First-principles data

With HSE, we obtain for PtSi2O4 [P21/c, no. 14] an onset energy of strong light absorption (abs. coeff. 10/μm) of 3.718 eV, a reflectance at 589 nm of 16.90 %, a refractive index at a wavelength of 589 nm of 2.396, an extinction coefficient k at 589 nm of 0.005, a refractive index at a wavelength of 193 nm of 2.747 and an extinction coefficient k at 193 nm of 0.776.
With r²SCAN, we obtain for ordered Cd0.5Zn0.5Se0.75Te0.25 [P3m1, no. 156] an onset energy of strong light absorption (abs. coeff. 10/μm) of 2.901 eV, a reflectance at 589 nm of 22.97 %, a refractive index at a wavelength of 589 nm of 2.824, an extinction coefficient k at 589 nm of 0.204, a refractive index at a wavelength of 193 nm of 1.953 and an extinction coefficient k at 193 nm of 1.875.
Calculations on KAlSe2 [I4/mcm] with GGA-PBEsol yield an onset energy of strong light absorption (abs. coeff. 10/μm) of 3.675 eV, a reflectance at 589 nm of 19.41 %, a refractive index at a wavelength of 589 nm of 2.575, an extinction coefficient k at 589 nm of 0.000, a refractive index at a wavelength of 193 nm of 1.948 and an extinction coefficient k at 193 nm of 2.060.
Calculations on the Cs-Sr-Bi compound CsSrBi [P4/nmm, no. 129] (at 3 GPa) with HLE16 yield an onset energy of strong light absorption (abs. coeff. 10/μm) of 2.504 eV, a reflectance at 589 nm of 24.79 %, a refractive index at a wavelength of 589 nm of 2.983, an extinction coefficient k at 589 nm of 0.003, a refractive index at a wavelength of 193 nm of 0.872 and an extinction coefficient k at 193 nm of 1.203.